Computed values

Task: estimate the optB88-vdW result for V2Pt2Se5Te3 in P3m1.
Answer: near-EF spin polarization 64.14 % and highest spin moment of any atom 1.593 μB

Task: estimate the GGA-PBEsol result for intermetallic MnCo2Pb in Fm-3m (remark: doubtful).
Answer: near-EF spin polarization 47.83 %

Q: What does GGA-PBEsol give for A-type Tb2O3 (ε_biax = +2% in the (0001) plane)?
A: The near-EF spin polarization is -100 %, the highest spin moment of any atom is 5.810 μB and the direction-averaged in-plane stress σip (positive for tension) is 5.038 GPa.

Q: What does GGA-PBEsol give for the indium cobalt fluoride InCoF6 in R-3?
A: The near-EF spin polarization is -99.99 % and the highest spin moment of any atom is 3.108 μB.

Q: What does vdW-DF-C09 give for CsIrF6 in R-3m (+0.75% uniaxial strain along [0001])?
A: The near-EF spin polarization is -100 % and the highest spin moment of any atom is 1.167 μB.

Q: What does GGA-PBEsol give for CmPt2 in Fd-3m (+0.5% [111] uniaxial strain) (remark: doubtful)?
A: The near-EF spin polarization is -5.45 %.

Task: estimate the GGA-PBEsol result for the strontium manganese nitride Sr3MnN3 in P6_3/m (ε_biax = -0.5% in the (0001) plane) (remark: doubtful).
Answer: near-EF spin polarization 53.93 %

Q: What does GGA-PBEsol give for the barium molybdenum fluoride BaMoF6 in R-3?
A: The near-EF spin polarization is 100 % and the highest spin moment of any atom is 1.676 μB.